| Compound | Case | Functional | Remark | Result |
|---|---|---|---|---|
| one Ga atom on a free-standing trigonal-prismatic (1H) MoS2 monolayer missing two adjacent S atoms from its upper face | - | r2SCAN+rVV10 | this method missed its lab check | E_ads at the most favorable site, referenced to the isolated atom, positive for binding 2.57 eV; saddle-point energy for passing through, measured from the free-atom limit 0.85 eV; formation energy at the most stable site, referenced to bulk Ga 0.47 eV; energy relative to bulk Ga at the transition state for passing through 3.88 eV; relative energy of the deepest site (zero: adatom on pristine sheet) -1.15 eV; transition-state energy for passing through the sheet, relative to an adatom on the pristine sheet 2.27 eV |
| gaseous GeH4 | name: germane | ωB97M-V//ωB97X-D3(BJ) | not checked against measurements | IP_ad (cation rearranges during geometry optimization) 10.20 eV |